First-principles data

a collision-limit estimate on ωB97M-V//PBE0-D3(BJ) with Lindemann falloff gives the gas-phase reaction ScCl3 → ScCl2 + Cl (remark: not checked against measurements) a log10 of an upper bound on the rate constant in s⁻¹ (300 °C, in 100 Pa of N2) of -30.4.
a collision-limit estimate on r²SCAN-D4//PBE0-D3(BJ) with Lindemann falloff predicts that the gas-phase reaction Al(CH3)2I → Al(CH3)2 + I (remark: not checked against measurements) has a log10 of an upper bound on the rate constant in s⁻¹ (300 °C, in 100 Pa of N2) of -15.9.
a collision-limit estimate on ωB97M(2)//PBE0-D3(BJ) with Lindemann falloff gives the gas-phase reaction cyclo[CH(CH(CH3)2)CH2CH2CH(CH3)CH2CH2] → cyclo[CH(CH3)CH2CH2CH(CHCH3)CH2CH2] + CH3 (remark: not checked against measurements) a log10 of an upper bound on the rate constant in s⁻¹ (300 °C, in 100 Pa of N2) of -13.2.
a collision-limit estimate on PBE0-D3(BJ) with Lindemann falloff predicts that the gas-phase reaction Al(CH3CH(CH2)CH3)2I → Al(CH3CH(CH2)CH3)2 + I (remark: not checked against measurements) has a log10 of an upper bound on the rate constant in s⁻¹ (300 °C, in 100 Pa of N2) of -16.1.
a collision-limit estimate on ωB97M(2)//PBE0-D3(BJ) with Lindemann falloff gives the gas-phase reaction cyclo[C(CH3)CH2CH2CHCHCH] → cyclo[C(CH3)CHCH2CHCHCH] + H (remark: not checked against measurements) a log10 of an upper bound on the rate constant in s⁻¹ (300 °C, in 100 Pa of N2) of -12.6.
a collision-limit estimate on CCSD(T)//PBE0-D3(BJ) with Lindemann falloff gives the gas-phase reaction Ru(cymene)(tmm) → Ru(cymene) + tmm (cymene: p-cymene, tmm: trimethylenemethane) (remark: not checked against measurements; a species has a lower, rearranged form) a log10 of an upper bound on the rate constant in s⁻¹ (300 °C, in 100 Pa of N2) of -27.6.
a collision-limit estimate on r²SCAN-D4//PBE0-D3(BJ) with Lindemann falloff predicts that the gas-phase reaction SiBrI3 → SiI3 + Br (remark: not checked against measurements) has a log10 of an upper bound on the rate constant in s⁻¹ (300 °C, in 100 Pa of N2) of -14.0.
a collision-limit estimate on r²SCAN-D4//PBE0-D3(BJ) with Lindemann falloff predicts that the gas-phase reaction CF2CCHCCF → CFCCHCCF + F (remark: not checked against measurements) has a log10 of an upper bound on the rate constant in s⁻¹ (300 °C, in 100 Pa of N2) of -23.2.
a collision-limit estimate on CCSD(T)//PBE0-D3(BJ) with Lindemann falloff gives the gas-phase reaction Al(C2H5)2Cp → Al(C2H5)Cp + C2H5 (remark: not checked against measurements) a log10 of an upper bound on the rate constant in s⁻¹ (300 °C, in 100 Pa of N2) of -7.3.
a collision-limit estimate on r²SCAN-D4//PBE0-D3(BJ) with Lindemann falloff gives the gas-phase reaction WO2F → WO2 + F (remark: not checked against measurements) a log10 of an upper bound on the rate constant in s⁻¹ (300 °C, in 100 Pa of N2) of -41.8.
a collision-limit estimate on ωB97M(2)//PBE0-D3(BJ) with Lindemann falloff predicts that the gas-phase reaction OCHCHCO → CHCHO + CO (remark: not checked against measurements; a species has a lower, rearranged form; the products need a change of spin) has a log10 of an upper bound on the rate constant in s⁻¹ (300 °C, in 100 Pa of N2) of -12.4.
a collision-limit estimate on PBE0-D3(BJ) with Lindemann falloff predicts that the gas-phase reaction SiF2(CH3)2 → SiF2CH3 + CH3 (remark: not checked against measurements) has a log10 of an upper bound on the rate constant in s⁻¹ (300 °C, in 100 Pa of N2) of -17.2.
a collision-limit estimate on r²SCAN-D4//PBE0-D3(BJ) with Lindemann falloff gives the gas-phase reaction Al(CH3CH(CH2)CH3)Br2 → Al(CH3CH(CH2)CH3)Br + Br (remark: not checked against measurements) a log10 of an upper bound on the rate constant in s⁻¹ (300 °C, in 100 Pa of N2) of -21.2.
a collision-limit estimate on r²SCAN-D4//PBE0-D3(BJ) with Lindemann falloff predicts that the gas-phase reaction Al(N(CH3)2)2Cp → Al(N(CH3)2)(CH3N)Cp + CH3 (remark: not checked against measurements) has a log10 of an upper bound on the rate constant in s⁻¹ (300 °C, in 100 Pa of N2) of -8.5.
a collision-limit estimate on r²SCAN-D4//PBE0-D3(BJ) with Lindemann falloff gives the gas-phase reaction Nb((CH3)3CN)(N(CH3)2)3 → Nb(N(CH3)2)3 + (CH3)3CN (remark: not checked against measurements; a species has a lower, rearranged form) a log10 of an upper bound on the rate constant in s⁻¹ (300 °C, in 100 Pa of N2) of -27.3.
a collision-limit estimate on r²SCAN-D4//PBE0-D3(BJ) with Lindemann falloff predicts that the gas-phase reaction cyclo[CH(CH(CH3)2)CH2CH2CH(CH3)CH2CH2] → cyclo[CH(CH3)CH2CH2CHCH2CH2] + CH3CHCH3 (remark: not checked against measurements) has a log10 of an upper bound on the rate constant in s⁻¹ (300 °C, in 100 Pa of N2) of -5.8.
a collision-limit estimate on CCSD(T)//PBE0-D3(BJ) with Lindemann falloff gives the gas-phase reaction BBr3 → BBr2 + Br (remark: not checked against measurements) a log10 of an upper bound on the rate constant in s⁻¹ (300 °C, in 100 Pa of N2) of -23.8.
a collision-limit estimate on ωB97M(2)//PBE0-D3(BJ) with Lindemann falloff gives the gas-phase reaction Cu(P(CH3)3)(acac) → Cu(P(CH3)3) + acac (acac: acetylacetonate) (remark: not checked against measurements) a log10 of an upper bound on the rate constant in s⁻¹ (300 °C, in 100 Pa of N2) of -20.0.
a collision-limit estimate on r²SCAN-D4//PBE0-D3(BJ) with Lindemann falloff gives the gas-phase reaction MoO2Cl → MoO2 + Cl (remark: not checked against measurements) a log10 of an upper bound on the rate constant in s⁻¹ (300 °C, in 100 Pa of N2) of -27.7.
a collision-limit estimate on PBE0-D3(BJ) with Lindemann falloff predicts that the gas-phase reaction PtO2 → PtO + O (remark: not checked against measurements) has a log10 of an upper bound on the rate constant in s⁻¹ (300 °C, in 100 Pa of N2) of -27.8.
a collision-limit estimate on ωB97M(2)//PBE0-D3(BJ) with Lindemann falloff predicts that the gas-phase reaction Mo((CH3)3CN)2(N(CH3)2)2 → Mo((CH3)3CN)(N(CH3)2)2 + (CH3)3CN (remark: not checked against measurements; a ground state's spin is unsure; a species has a lower, rearranged form; the products need a change of spin) has a log10 of an upper bound on the rate constant in s⁻¹ (300 °C, in 100 Pa of N2) of -23.9.
a collision-limit estimate on CCSD(T)//PBE0-D3(BJ) with Lindemann falloff gives the gas-phase reaction HfF4 → HfF3 + F (remark: not checked against measurements) a log10 of an upper bound on the rate constant in s⁻¹ (300 °C, in 100 Pa of N2) of -43.9.
a collision-limit estimate on PBE0-D3(BJ) with Lindemann falloff gives the gas-phase reaction cyclo[C(CO)CHCHCHCH] → cyclo[CCHCHCHCH] + CO (remark: not checked against measurements) a log10 of an upper bound on the rate constant in s⁻¹ (300 °C, in 100 Pa of N2) of -13.3.
a collision-limit estimate on r²SCAN-D4//PBE0-D3(BJ) with Lindemann falloff predicts that the gas-phase reaction BH2N(C(CH3)(NCH(CH3)2))(CH(CH3)2) → BH2N(C(CH3)(NCH(CH3)2))(CHCH3) + CH3 (remark: not checked against measurements) has a log10 of an upper bound on the rate constant in s⁻¹ (300 °C, in 100 Pa of N2) of -6.5.
a collision-limit estimate on r²SCAN-D4//PBE0-D3(BJ) with Lindemann falloff predicts that the gas-phase reaction CH3CH(CH3)NCHCHNH → CH3CHNCHCHNH + CH3 (remark: not checked against measurements) has a log10 of an upper bound on the rate constant in s⁻¹ (300 °C, in 100 Pa of N2) of -3.8.
a collision-limit estimate on ωB97M(2)//PBE0-D3(BJ) with Lindemann falloff gives the gas-phase reaction Al(N(CH3)2)2F → Al(N(CH3)2)(CH3N)F + CH3 (remark: not checked against measurements) a log10 of an upper bound on the rate constant in s⁻¹ (300 °C, in 100 Pa of N2) of -14.1.
a collision-limit estimate on CCSD(T)//PBE0-D3(BJ) with Lindemann falloff predicts that the gas-phase reaction CH3N(CH3)CH2CH2NCH2 → CH3N(CH3)CH2CH2 + CH2N (remark: not checked against measurements) has a log10 of an upper bound on the rate constant in s⁻¹ (300 °C, in 100 Pa of N2) of -7.6.
a collision-limit estimate on CCSD(T)//PBE0-D3(BJ) with Lindemann falloff gives the gas-phase reaction O2 → 2 O (remark: not checked against measurements; the program warned about an electronic state) a log10 of an upper bound on the rate constant in s⁻¹ (300 °C, in 100 Pa of N2) of -36.2.
a collision-limit estimate on ωB97M-V//PBE0-D3(BJ) with Lindemann falloff predicts that the gas-phase reaction Ru(dmpd)2 → Ru(CH3C(CH2)CHC(CH2)CH2)(dmpd) + H (dmpd: 2,4-dimethylpentadienyl) (remark: not checked against measurements) has a log10 of an upper bound on the rate constant in s⁻¹ (300 °C, in 100 Pa of N2) of -18.5.
a collision-limit estimate on PBE0-D3(BJ) with Lindemann falloff gives the gas-phase reaction CH3CHCHC(CH3)O → CH3CHCHCO + CH3 (remark: not checked against measurements) a log10 of an upper bound on the rate constant in s⁻¹ (300 °C, in 100 Pa of N2) of -11.6.
a collision-limit estimate on CCSD(T)//PBE0-D3(BJ) with Lindemann falloff predicts that the gas-phase reaction CH3OH → CH3 + OH (remark: not checked against measurements) has a log10 of an upper bound on the rate constant in s⁻¹ (300 °C, in 100 Pa of N2) of -19.7.
transition-state theory on PBE0-D3(BJ) with Lindemann falloff gives the gas-phase reaction Co(acac)2 → Co(acac)(CH3) + CH3C(O)CHCO (acac: acetylacetonate) (remark: the same calculation in ωB97M-V missed its lab check on main-group rates; the saddle lies below the separated products; a bond opens before this saddle, over an unknown barrier) a log10 of an upper bound on the rate constant in s⁻¹ (300 °C, in 100 Pa of N2) of -8.6.